1. c-boron arsenide, (110) face, t_film = 15.3 Å: DFT-PBE electron affinity (EA) 4.78 eV
2. germanium telluride, (11-20) surface slab, ~8 Å thick, outermost Ge replaced by Sn: DFT-HSE06 (remark: doubtful: the step to a band edge, which was taken from another method's bands, may not hold here) electron affinity (EA) 3.65 eV
3. gallium phosphide, (110) face, t_film = 7.8 Å: DFT-PBE electron affinity (EA) 4.08 eV; vs experiment: electron affinity 3.45 eV (single crystal, (110) face, cleaved surface, approximate preliminary value, photoemission)
4. Ge3Si in C2/m, (100) surface, 6.5 Å film, hydrogen-capped: HSE06@PBE electron affinity (EA) 3.21 eV